Computed values

formula; symmetry; system; method; remark; principal ¹⁴N hyperfine value (smallest in size) [MHz]; principal ¹⁴N hyperfine value (middle in size) [MHz]; principal ¹⁴N hyperfine value (largest in size) [MHz]; core-polarization part of the isotropic ¹⁴N hyperfine coupling [MHz]
h-boron nitride; P63/mmc; N antisite on the B site neighboring an Al atom occupying a B lattice site, at the measured lattice, charge -1, spin 1/2, about C1 symmetry, nucleus: N with 3 N at 1.42 to 1.48 Å, part of the defect, 4.41 Å from the atom with the most spin; HSE06; "this charge is never the stable one; a lower, rearranged state exists"; 1.05; 1.19; 1.34; 0.06